[r²SCAN+rVV10] YInGa₂Cl₆ (R3, rhombohedral): electron density of states mass = 6.4 m_e, effective density of conduction states at 300 K = 4e+20 per cm³, distance to the next conduction band = 0.44 eV, hole mass = 3.0 m_e, hole density of states mass = 3.4 m_e, effective density of valence states at 300 K = 1.6e+20 per cm³
[DFT-r2SCAN] Ga2Al4O8(O2) (Pnnm): electron density of states mass = 2.1 m_e, effective density of conduction states at 300 K = 7.5e+19 per cm³, distance to the next conduction band = 0.00 eV, hole mass = 6.2 m_e, hole density of states mass = 5.9 m_e, effective density of valence states at 300 K = 3.6e+20 per cm³
[r²SCAN+rVV10] C4H20N4O6P2Zn (P21/c): electron density of states mass = 1.3 m_e, effective density of conduction states at 300 K = 3.7e+19 per cm³, distance to the next conduction band = 0.15 eV, hole mass = 3.0 m_e, hole density of states mass = 5.2 m_e, effective density of valence states at 300 K = 3e+20 per cm³
[r²SCAN+rVV10] K2CuTaS4 (Fddd): electron density of states mass = 4.0 m_e, effective density of conduction states at 300 K = 2e+20 per cm³, distance to the next conduction band = 0.00 eV, hole mass = 2.5 m_e, hole density of states mass = 5.7 m_e, effective density of valence states at 300 K = 3.4e+20 per cm³
[r²SCAN+U] MnInF₄ (P1̄, triclinic): electron density of states mass = 1.4 m_e, effective density of conduction states at 300 K = 4.2e+19 per cm³, distance to the next conduction band of its spin = 0.03 eV, hole mass = 9.1 m_e, hole density of states mass = 12 m_e, effective density of valence states at 300 K = 1e+21 per cm³
[DFT-r2SCAN] NaBaB₉O₁₅ (R3c, rhombohedral): electron density of states mass = 0.64 m_e, effective density of conduction states at 300 K = 1.3e+19 per cm³, distance to the next conduction band = 1.08 eV, hole mass = 23 m_e, hole density of states mass = 23 m_e, effective density of valence states at 300 K = 2.8e+21 per cm³
[r²SCAN+rVV10] C23H27BrO4 (P1): electron density of states mass = 11 m_e, effective density of conduction states at 300 K = 8.6e+20 per cm³, distance to the next conduction band = 0.74 eV, hole mass = 11 m_e, hole density of states mass = 8.3 m_e, effective density of valence states at 300 K = 6e+20 per cm³
[r²SCAN+rVV10] Cd2(C4O4)(OH)2 (Pbca): electron density of states mass = 0.56 m_e, effective density of conduction states at 300 K = 1.1e+19 per cm³, distance to the next conduction band = 0.14 eV, hole mass = 8.2 m_e, hole density of states mass = 11 m_e, effective density of valence states at 300 K = 8.9e+20 per cm³
[DFT-r2SCAN] CaLuCuSe₂S (Cmcm, orthorhombic): electron density of states mass = 0.66 m_e, effective density of conduction states at 300 K = 1.4e+19 per cm³, distance to the next conduction band = 0.44 eV, hole mass = 0.95 m_e, hole density of states mass = 1.3 m_e, effective density of valence states at 300 K = 3.5e+19 per cm³
[r²SCAN+rVV10] CsYTe₂ (R3̄m, rhombohedral): electron density of states mass = 1.2 m_e, effective density of conduction states at 300 K = 3.4e+19 per cm³, distance to the next conduction band = 1.84 eV, hole mass = 0.55 m_e, hole density of states mass = 1.1 m_e, effective density of valence states at 300 K = 3e+19 per cm³
[r²SCAN+U] Na₃TiP₃O₉N (P1, triclinic): electron density of states mass = 11 m_e, effective density of conduction states at 300 K = 9e+20 per cm³, distance to the next conduction band of its spin = 0.00 eV, distance to the conduction bottom of the other spin = 0.63 eV, hole density of states mass = 15 m_e, effective density of valence states at 300 K = 1.5e+21 per cm³
[r²SCAN+rVV10] C₁₀H₁₉NO (P2₁, monoclinic): electron density of states mass = 2.6 m_e, effective density of conduction states at 300 K = 1e+20 per cm³, distance to the next conduction band = 0.07 eV, hole mass = 18 m_e, hole density of states mass = 11 m_e, effective density of valence states at 300 K = 9.5e+20 per cm³
[DFT-r2SCAN] Dy₃CoGaSe₇ (P6₃, hexagonal): electron density of states mass = 8.8 m_e, effective density of conduction states at 300 K = 6.5e+20 per cm³, distance to the next conduction band of its spin = 0.00 eV, hole mass = 2.2 m_e, hole density of states mass = 2.8 m_e, effective density of valence states at 300 K = 1.2e+20 per cm³
[r²SCAN+rVV10] KNa5Bi2 (P3m1): electron density of states mass = 0.057 m_e, effective density of conduction states at 300 K = 3.4e+17 per cm³, distance to the next conduction band = 1.73 eV, hole mass = 1.5 m_e, hole density of states mass = 3.9 m_e, effective density of valence states at 300 K = 1.9e+20 per cm³
[r²SCAN+U] CoRhF₆ (P1̄, triclinic): electron density of states mass = 8.4 m_e, effective density of conduction states at 300 K = 6.1e+20 per cm³, distance to the next conduction band of its spin = 2.07 eV, hole mass = 7.9 m_e, hole density of states mass = 10 m_e, effective density of valence states at 300 K = 8.5e+20 per cm³
[DFT-r2SCAN] Ba3H5Br (Cmcm): electron density of states mass = 0.99 m_e, effective density of conduction states at 300 K = 2.5e+19 per cm³, distance to the next conduction band = 0.19 eV, hole mass = 1.1 m_e, hole density of states mass = 1.3 m_e, effective density of valence states at 300 K = 3.9e+19 per cm³